First-principles data

formula & method & remark & free energy of adsorption with harmonic vibrational contributions at 200 °C and 10 Pa [eV] & free energy of adsorption with harmonic vibrational contributions at 300 °C and 10 Pa [eV] & free energy of adsorption with harmonic vibrational contributions at 400 °C and 10 Pa [eV] \\
\hline
CH3CHNCH3 adsorbate on Al/Cu-terminated θ-phase CuAl2(101) & r2SCAN+rVV10//rev-vdW-DF2 & the same calculation in rev-vdW-DF2 missed its lab check on binding energies & -0.10 & 0.18 & 0.47 \\
adsorbed Al(CH3CH(CH2)CH3)Cl2 on the mixed Al–Ru-terminated (110) facet of RuAl & r2SCAN+rVV10//rev-vdW-DF2 & the same calculation in rev-vdW-DF2 missed its lab check on binding energies; the slab's lower magnetic state isn't used & -1.48 & -1.19 & -0.90 \\